Compound	experiment	Method	Formation energy from the elements [eV atom⁻¹]
C15 ZrZn2	formation enthalpy = -148 kJ/mol (298 K)	DFT-r2SCAN	-0.38